{"compound": "BeSe", "space_group": "P42/mnm", "method": "HSE06", "calculated minimum direct energy gap [eV]": 4.279, "expt.": "BeSe (zincblende, F-43m): smallest direct gap = 5.5 eV (direct gap at zone centre)"}
{"compound": "RbGeH2", "space_group": "C2", "method": "r²SCAN", "calculated minimum direct energy gap [eV]": 2.422}